Simulation summary

beta-silicon nitride (P6_3/m), carbon in an interstitial position, defect charge -2, C1 point symmetry by RPBE at r2SCAN's lattice => bond length r(C–N) in the defect centre 1.505 Å
hydroxylated α-Al2O3(0001), with 15.3 bridging OH per nm², C atom (in C10H24MoN3; bonded to N and 3 C; one of 2 alike) of the adsorbed product of the step O-H* + Mo(NtBu)2(NMe2)2 → O-Mo(NtBu)2(NMe2)* + HNMe2, coverage 0.73 per nm² by r2SCAN+rVV10 (remark: the product may have lower forms) => internuclear distance of the carbon-nitrogen bond 1.44 Å, C-C bond length (min) 1.53 Å, longest C-C bond distance 1.54 Å, vertical distance above the highest heavy atom of the adsorbate-free surface 3.5 Å